When a magnesium dopant on an indium site (MgIn) in Au$_3$InBi$_2$ [No. 12] (on 1 of 6 sublattice sites) is calculated with GGA-PBEsol (remark: doubtful), the DOS within ~0.4 eV of E$_F$ is 0.339 states/eV per atom. When a lanthanum dopant on a strontium site (LaSr) (site 2 of 2) in BaSr$_2$Cu [No. 160] (on 1 of 14 sublattice sites) is calculated with LDA, the DOS within ~0.4 eV of E$_F$ is 1.123 states/eV per atom. We ran GGA-PBEsol on a neutral silicon vacancy defect (VSi) in CoAlSi [No. 11] (36-atom supercell) (remark: doubtful: the average over energy may be far from the value at the Fermi level itself, and can even change the other way) and found that its DOS within ~0.4 eV of E$_F$ is 0.446 states/eV per atom. We ran GFN1-xTB (tight binding) on Zr$_4$Pt$_8$S$_{12}$AsSe$_{11}$ [No. 156] and found that its DOS within ~0.4 eV of E$_F$ is 0.278 states/eV per atom.